Within B1WC, Al2RuTi (No. 216) (under an applied pressure of 8 GPa) is found to have a lowest zone-centre optic mode frequency (negative when imaginary) of 220.8 cm-1.
Within LDA, MgCsSbBr6 (No. 149) is found to have a lowest zone-centre optic mode frequency (negative when imaginary) of 21.88 cm-1, an average high-frequency dielectric constant of 3.661, a n_avg (long-wavelength limit, mean over directions) of 1.913 and a Δn (n_e − n_o) of -0.213.
Within r2SCAN, Al5Mn (No. 189) (+1% biaxial strain parallel to (0001)) is found to have a lowest zone-centre optic mode frequency (negative when imaginary) of 182.4 cm-1.
Within r2SCAN, ScVO4 (P2/c) is found to have a lowest zone-centre optic mode frequency (negative when imaginary) of 57.83 cm-1, an average high-frequency dielectric constant of 6.021 and a n_avg (long-wavelength limit, mean over directions) of 2.454.